A Ga atom (neighbours O at 1.79, 1.83 and 1.89 Å; H at 1.58 Å; nearest metal Zn at 2.90 Å; 1.58 Å from the defect) at interstitial H (charge -1; as H on metal; nearest metals Ga at 1.6 Å, Zn at 2.0 Å, Ga at 2.7 Å, Ga at 2.8 Å and Zn at 3.0 Å) in amorphous phase of InGaZnO4 (3 K/ps quench) was studied in r2SCAN (remark: not checked against measurements; a learned potential made the glass; usually not the lowest form at this charge; without the cell's charged background, about 0.2 eV higher per unit of positive charge; with the core hole its sign may differ), where its initial-state Ga 1s binding energy relative to the average for gallium in the defect-free film equals -0.01 eV and its initial-state contribution to the Ga 1s binding energy shift, referenced to the same atom with no defect present equals -0.22 eV.